Task: estimate the DFT-PBEsol result for PdNi5Co6Fe4 [P1] (remark: doubtful: the cells may differ in a second way, such as a distortion that only some of them made, so their differences needn't come from the stated change).
Answer: formation energy referenced to the C2/m phases of Fe2Co3Ni3 and Fe2Co3Pd3 11.05 meV per atom